r2SCAN+SOC predicts that ZrTiAg2Cu2In2 in P-4m2 has an E_f of -0.11 eV per atom.